First-principles data

| Crystal | Space group | Case | Method | Result |
|---|---|---|---|---|
| FePt3Ni8 | P2/m, monoclinic | +3% (100) biaxial strain, out-of-plane dimension fixed | PBEsol | mean distance to the nearest neighbour 2.557 Å; shortest distance from Pt to its first shell of neighbours 2.556 Å; longest distance from Pt to its first shell of neighbours 2.622 Å |
| Cd5SnS5Se | Pm, monoclinic | in the unit cell of Pb5SnS5Se | PBEsol | mean distance to the nearest neighbour 2.565 Å; mean distance from the Cd site to its 6 nearest neighbours 2.929 Å |
| MoPt3 | P6_3/mmc, hexagonal | in the unit cell of MoNi3 | PBEsol | mean distance to the nearest neighbour 2.483 Å; mean distance from the Pt site to its 12 nearest neighbours 2.534 Å |
| MgCd2Zn3Te6 | Cm, monoclinic | -2.25% (010) biaxial strain, out-of-plane dimension fixed | r2SCAN | mean distance to the nearest neighbour 2.651 Å; shortest distance from Mg to its first shell of neighbours 2.704 Å; longest distance from Mg to its first shell of neighbours 2.741 Å |
| LaNa2BiS4 | P2/m | on the lattice of LaAg2BiS4 | r2SCAN | mean distance to the nearest neighbour 2.822 Å; mean distance from the Na site to its 6 nearest neighbours 2.847 Å |
| K3AsS4 | I-43m | on the lattice of Rb3AsS4 | HSE06 | mean distance to the nearest neighbour 2.600 Å; mean distance from the K site to its 4 nearest neighbours 3.290 Å |
| HfZrSn2Se2Te6 | Pm | on the lattice of HfZrTi2Se2Te6 | rev-vdW-DF2 | mean distance to the nearest neighbour 2.767 Å; mean distance from the Sn site to its 6 nearest neighbours 2.873 Å |
| Ti8CoPd3 | P4/mmm, tetragonal | +3% (110) biaxial strain, out-of-plane dimension fixed | PBEsol | mean distance to the nearest neighbour 2.702 Å; shortest distance from Co to its first shell of neighbours 2.604 Å; longest distance from Co to its first shell of neighbours 2.657 Å |